Simulation summary

We ran r2SCAN+rVV10 on hexanethiol adsorbed on amorphous HfO2 with 6.7 OH per nm² (1.19 nm² cell) (remark: one patch of a glass that a learned potential made) and found that its shortest distance from the molecule's S to the surface's Hf is 2.94 Å and its net Bader charge of the adsorbed molecule is 0.02 e.

When wurtzite CaO (P63/mmc structure at its equilibrium lattice parameters) is calculated with HSE06 on r2SCAN+rVV10 geometries (remark: not checked against measurements; the wurtzite cell's phonons weren't tested), the calculated band gap is 4.65 eV.

When dissociation of adsorbed HCHO into CH<sub>2</sub>* and O* on Si-terminated CoSi<sub>2</sub>(111) is calculated with optB88-vdW//rev-vdW-DF2 (remark: the same calculation in rev-vdW-DF2 missed its lab check), the activation barrier from the adsorbed reactant is 0.54 eV and the energy of the transition state relative to the gas-phase reactant is -0.69 eV.

We ran r2SCAN+rVV10 on one He atom in HfSiO<sub>4</sub> glass (energetically preferred site in one glass model, centered 2.76 Å from the nearest atom of the unperturbed network, closest approach He–O at 2.76 Å) (remark: not checked against measurements; a learned potential made the glass) and found that its solution energy (from the free gas, negative if bound) is -0.03 eV and its zero-point correction to the solution energy is 0.02 eV.

When the reaction O-H* + Ru(tmm)(CO)3 → O-Ru(CO)3(tmm·H)* (Ru(tmm)(CO)3 = tricarbonyl(trimethylenemethane)ruthenium) at a full inhibitor layer of acetic acid (bound by AcOH + OH* → C2H3O2* + H2O; 3.4 per nm²), less one molecule per cell, on a-SiO<sub>2</sub> (4.1 OH/nm²) (simulation cell cross-section 1.45 nm²) is calculated with r2SCAN+rVV10 (remark: not checked against measurements; one patch of a glass that a learned potential made; the slab has a lower form), the transition-state energy (relative to the separated reactants) is 0.79 eV, the activation barrier (from the adsorbed state) is 1.44 eV, the shift of the transition-state energy by the inhibitor (inhibited less uninhibited surface, each at its best site) is 0.63 eV and the reaction energy (from the separated reactants to the adsorbed products) is -0.44 eV.

We ran transition-state theory on optB88-vdW//r2SCAN+rVV10 on HfCl4 adsorbed on a full inhibitor layer of 1-hexyne (bound by BuCCH → C6H9* + ½ H2; 5.4 per nm²), less one molecule per cell, on bare (110) face of tungsten (10 Pa gas pressure, 1.48 nm² cell) (remark: not checked against measurements; with estimated vibrations) and found that its log10 of the equilibrium fractional coverage by the intact molecule, ignoring reactions (250 °C) is -8.7.

We ran HISS on a Co interstitial defect in wurtzite GaN (spin state with total moment 3 μB for defect charge +2 and 2 μB for defect charge +1) (remark: such values missed their lab check) and found that its vertical emission energy if radiative (electron capture at charge +2) is 1.99 eV, its vertical photoionization energy (electron release from charge +1) is 3.32 eV, its vertical emission energy if radiative (hole capture at charge +1) is 0.74 eV and its vertical photoionization energy (hole release from charge +2) is 2.07 eV.

When the homogeneous gas reaction Nb(CH<sub>3</sub>O)<sub>5</sub> + H → Nb(CH<sub>3</sub>O)<sub>4</sub>(HCHO) + H<sub>2</sub> (abstraction by H) is calculated with r2SCAN-D4//ωB97X-D3(BJ) (remark: the same calculation in ωB97M-V missed its lab check on transition metals' reaction enthalpies), the reaction enthalpy at 298 K is -65.1 kJ/mol.

When gaseous Sr(OH)⁻ (singlet, anion of: hydroxostrontium) is calculated with ωB97X-D3(BJ), the zero-point energy is 0.309 eV.

When a C atom (in C11H13Hf; bonded to 3 H and Hf, and to 3 Ru of the surface) of reacted HfCp2Me2 (split into C11H13Hf (on Ru) and CH3 (on Ru)) on adsorbate-free Ru (0001) facet (0.99 nm⁻² coverage) is calculated with r2SCAN on r2SCAN+rVV10 geometries (remark: other products may be lower), the Bader charge of C (ground state) is -0.41 e, the Bader charge of C (with the core hole, counting its charge) is -1.13 e and the adsorbate's gain of Bader electrons with the core hole (which overstates the charge transfer) is 0.83.

When an isolated system of one neutral hydrogen atom and one neutral cesium atom (lowest electronic state found, head-on collision, vs. center-of-mass energy) is calculated with scalar-relativistic CCSD(T) (remark: not checked against measurements), the distance of closest approach (at 1000 eV) is 0.214 Å and the distance of closest approach (at 3000 eV) is 0.1138 Å.

When the etch step H(g) → H (on its neighbour Ge), with none of the surface's bonds parted (the first reaction of H• near the Ge-Ge back bond of (*Ge)3GeCl) on Cl-terminated Ge(111) with one Cl per top-layer Ge atom (1.25 nm^2 surface supercell) is calculated with HSE06-D3(BJ)//r2SCAN+rVV10 with a CCSD(T) cluster correction (remark: not checked against measurements), the adsorption energy before reaction (negative if bound) is -0.01 eV.

We ran DFT-LDA on tetragonal (P42/nmc) HfO2 with Y on 12.5% of the cation sites and compensating vacancies on 3.12% of the O sites, with the dopants filling adjacent cation planes in turn, normal to the polar phase's a axis (Hf<sub>28</sub>Y<sub>4</sub>O<sub>62</sub> periodic cell, no epitaxial constraint, relaxed lattice) (remark: the same calculation in r2SCAN+rVV10 missed its lab check; the tetragonal cell is distorted, and is tetragonal only on average) and found that its energy relative to the polar Pca21 phase is -29.0 meV per formula unit.

We ran HISS on defect complex of an oxygen vacancy and an added fluorine atom near the a-Al<sub>2</sub>O<sub>3</sub>/a-SiO<sub>2</sub> heterointerface (in the amorphous Al<sub>2</sub>O<sub>3</sub>, 0.6 Å away from interface 1) (remark: one site in one model; not checked against measurements) and found that its binding energy (positive if bound) relative to a free F atom (charge 0 before and after) is 4.03 eV.

We ran scalar-relativistic MP2 on an isolated pair of neutral Se atoms (lowest electronic state found, classical scattering by the repulsive part of the potential, by centre-of-mass energy) (remark: not checked against measurements) and found that its momentum-transfer cross section (at 100 eV) is 4.17 Å² and its momentum-transfer cross section (at 300 eV) is 2.56 Å².

We ran RPBE on an O vacancy near the interface of amorphous La2O3 on amorphous SiO2 (0.5 Å into the amorphous La2O3 from interface 1, total charge 0, reaction: the O vacancy + H2 → 2 H on its cations) (remark: one path at one site in one model; not checked against measurements) and found that its energy of the initial state relative to the neutral site alone and H2 in the gas is 0.82 eV, its energy of the transition state relative to the neutral site alone and H2 in the gas is 0.95 eV and its energy of the final state relative to the neutral site alone and H2 in the gas is 0.07 eV.